fcc Al, substitutional palladium atom (PdAl)
functional: r2SCAN
remark: the same calculation in PBEsol missed its lab check
isotropic principal value of the elastic dipole (positive if it expands the crystal): -2.2 eV